Simulation summary

CaCd2As2 (P-3m1)
functional: r2SCAN+rVV10, averaged at 300 K
⟨m_h*⟩: 0.38 m0